First-principles data

At the r2SCAN level, Sc2MgMnC (P4/mmm) shows an electronic DOS at the Fermi energy of 0.60 per eV per atom.
At the r2SCAN level, Y4PdGe8 (Pmm2) shows an electronic DOS at the Fermi energy of 0.33 per eV per atom.
According to r2SCAN, AgMnOTe (P4/nmm) has an electronic DOS at the Fermi energy of 0.22 per eV per atom.
At the r2SCAN level, Y3MgCu2 (P4/mmm) shows an electronic DOS at the Fermi energy of 0.62 per eV per atom.
According to r2SCAN, Mn2TaAl (P4/mmm) has an electronic DOS at the Fermi energy of 0.44 per eV per atom.
At the r2SCAN level, AcPtAl4Si2 (P4/mmm) shows an electronic DOS at the Fermi energy of 0.26 per eV per atom.
According to r2SCAN, Cr2Ni9As (P-1) has an electronic DOS at the Fermi energy of 1.08 per eV per atom.
According to r2SCAN, MgPd8As2 (Cm) has an electronic DOS at the Fermi energy of 0.38 per eV per atom.
According to r2SCAN, TiCoZn (Cmcm) has an electronic DOS at the Fermi energy of 0.53 per eV per atom.
At the r2SCAN level, La2TiPt4Ge3 (P-4m2) shows an electronic DOS at the Fermi energy of 0.64 per eV per atom.
According to r2SCAN, Hf2Fe5SiB2 (P4/mbm) has an electronic DOS at the Fermi energy of 0.42 per eV per atom.
According to r2SCAN, Hf4TiZn5 (P4/mmm) has an electronic DOS at the Fermi energy of 0.24 per eV per atom.